r²SCAN+rVV10 run on initially clean Si(100)-p(2×2) with buckled dimers after adsorption of 5.1 I atoms per nm², simulation cell with a 1.18 nm² cross-section parallel to the surface finished: Q_Bader (mean, before modification) of surface Si that ends up bonded to 1 added I = -0.01 e, average Bader charge on surface Si atoms with 1 added I, after surface modification = 0.47 e, initial mean bond distance to back-bonded Si neighbours, intact bonds, for surface Si that takes up 1 added I = 2.352 Å, mean d(Si–Si) of intact back bonds, post-modification, surface Si with 1 added I = 2.377 Å
r²SCAN+rVV10 run on diamond(100)-(2×1), with one H on each dimer atom, after replacing 1.0 H per nm² by F, simulation cell with a 1.01 nm² cross-section parallel to the surface finished: Q_Bader (mean, before modification) of surface C that ends up bonded to 1 added F = 0.01 e, average Bader charge on surface C atoms with 1 added F, after surface modification = 0.53 e, initial mean bond distance to back-bonded C neighbours, intact bonds, for surface C that takes up 1 added F = 1.566 Å, mean d(C–C) of intact back bonds, post-modification, surface C with 1 added F = 1.558 Å
r²SCAN+rVV10 run on initially clean ZrN(100) after adsorption of 9.5 O atoms per nm², simulation cell with a 0.84 nm² cross-section parallel to the surface (remark: a rebuilt layer, which a real surface needn't reach; the slab may be too thin) finished: Q_Bader (mean, before modification) of surface Zr that ends up bonded to 3 added O = 1.99 e, average Bader charge on surface Zr atoms with 3 added O, after surface modification = 2.49 e, avg. Zr-N back bond length, surface before modification, intact bonds, surface Zr with 3 added O = 2.293 Å, ⟨d(Zr–N)⟩ of the intact back bonds after modification for surface Zr bonded to 3 of the added O atoms = 2.272 Å
r²SCAN+rVV10 run on HF-covered tetragonal SrTiO3(001), SrO-terminated, at 14.9 HF per nm², starting from the bare surface, simulation cell with a 1.21 nm² cross-section parallel to the surface (remark: a rebuilt layer, which a real surface needn't reach) finished: Q_Bader (mean, before modification) of surface Sr that ends up bonded to 5 added F = 1.61 e, average Bader charge on surface Sr atoms with 5 added F, after surface modification = 1.71 e, avg. Sr-O back bond length, surface before modification, intact bonds, surface Sr with 5 added F = 2.658 Å, ⟨d(Sr–O)⟩ of the intact back bonds after modification for surface Sr bonded to 5 of the added F atoms = 2.865 Å
r²SCAN+rVV10 run on initially clean rutile GeO2(110) with 8.4 adsorbed HBr molecules per nm², simulation cell with a 1.07 nm² cross-section parallel to the surface (remark: a rebuilt layer, which a real surface needn't reach; sensitive to the slab's thickness) finished: average Bader charge before modification on lifted surface Ge bonded to 3 added Br = 2.52 e, mean Bader charge after the modification, lifted surface Ge bonded to 3 Br of the added atoms = 1.80 e
r²SCAN+rVV10 run on initially bare 4H-SiC(11-20) after adsorption of 11.2 Cl per nm², simulation cell with a 1.07 nm² cross-section parallel to the surface (remark: a rebuilt layer, which a real surface needn't reach) finished: average Bader charge before modification on lifted surface Si bonded to 2 added Cl = 2.76 e, mean Bader charge after the modification, lifted surface Si bonded to 2 Cl of the added atoms = 2.90 e, mean intact Si–C back-bond length prior to modification for a raised surface Si atom that binds 2 added Cl = 1.764 Å, average length of the intact Si–C back bonds after surface modification (lifted surface Si bonded to 2 added Cl) = 1.802 Å
r²SCAN+rVV10 run on Pd(111) slab, initially bare, with O surface coverage of 5.1 atoms per square nanometre, simulation cell with a 0.79 nm² cross-section parallel to the surface (remark: a rebuilt layer, which a real surface needn't reach; its electronic state is in doubt; r2SCAN+rVV10's magnetism here may be an artefact) finished: Q_Bader (mean, before modification) of surface Pd that ends up bonded to 1 added O = -0.03 e, average Bader charge on surface Pd atoms with 1 added O, after surface modification = 0.24 e, initial mean bond distance to back-bonded Pd neighbours, intact bonds, for surface Pd that takes up 1 added O = 2.753 Å, mean d(Pd–Pd) of intact back bonds, post-modification, surface Pd with 1 added O = 2.737 Å
r²SCAN+rVV10 run on hydroxylated α-Al2O3(1-102), with 4.1 terminal OH and 4.1 bridging OH per nm², after adsorbing 0.8 HF per nm², 1.22 nm² cell (remark: the starting surface has a lower form) finished: Q_Bader (mean, before modification) of surface Al that ends up bonded to 1 added F = 2.60 e, average Bader charge on surface Al atoms with 1 added F, after surface modification = 2.61 e, avg. Al-O back bond length, surface before modification, intact bonds, surface Al with 1 added F = 1.969 Å, ⟨d(Al–O)⟩ of the intact back bonds after modification for surface Al bonded to 1 of the added F atoms = 1.942 Å